Calculated properties

Compound  System  Method  Remark  Bader atomic charge q(Al) in the electronic ground state [e]  net Bader charge of the core-ionized aluminum atom, core-hole charge included [e]
am-Al2O3 with a surface F concentration of 7.2 at./nm²  surface Al atom (bonded to F and 2 O, and to F of the adsorbate; 1.0 Å below the adsorbate-free surface's top heavy atom) beside intact adsorbed SiF4, coverage = 0.90/nm2  r2SCAN on r2SCAN+rVV10 geometries  one small patch, and a learned potential made the glass; the surface is metastable, as it has a lower form; at best metastable, as a reacted form is lower; a bond of the surface opens  2.50  3.02